| Formula | Functional | Lowest optical phonon at the zone centre (negative if imaginary) [cm⁻¹] |
|---|---|---|
| rhombohedral NaN3 | WC | 123.3 |